{"formula": "strontium manganese nickel silicide (SrMnNiSi2)", "sg": "C2", "xc": "PET-OMat-S (machine-learned potential)", "lowest zone-centre optic mode frequency (negative when imaginary) [1/cm]": 78.75}
{"formula": "ordered Hf0.8Zr0.2Ag", "sg": "P4/mmm", "xc": "PET-OMat-S (machine-learned potential)", "bulk modulus K [GPa]": 105}
{"formula": "orthorhombic sodium tantalum oxide", "sg": "Pnma", "xc": "r²SCAN", "remark": "doubtful: it includes the strain energy of another functional's geometry", "total-energy difference E − E_Fd-3m [meV atom⁻¹]": -110.2}
{"formula": "HfS3", "sg": "P21/m", "case": "-3% uniaxial strain along [100]", "xc": "r²SCAN+D3(BJ)", "harmonic average of the effective mass of holes over crystal directions [m0]": 0.715, "strain energy Es [meV atom⁻¹]": 7.557, "σ_uniaxial (tensile > 0) [GPa]": -4.080}
{"formula": "Hf2GeSiO8", "sg": "I-4", "xc": "r²SCAN", "average electron effective mass [m0]": 1.40}
{"formula": "Na2ScBiSe2S2", "sg": "P2/m", "xc": "PBEsol", "absorption edge at α = 10 μm⁻¹ [eV]": 2.265, "spectral reflectance at 589 nm [%]": 34.93, "index of refraction at 589 nm": 3.884, "imaginary part of the refractive index at 589 nm": 0.153, "index of refraction at 193 nm": 1.099, "imaginary part of the refractive index at 193 nm": 1.457}
{"formula": "LiCu3", "sg": "Pm-3m", "xc": "SevenNet-l3i5 (machine-learned potential)", "formation enthalpy [eV per atom]": -0.04}
{"formula": "hafnium titanium tin sulfide (Hf2Ti2SnS10)", "sg": "C2/m", "xc": "r²SCAN+D3(BJ)", "formation enthalpy [eV per atom]": -1.47}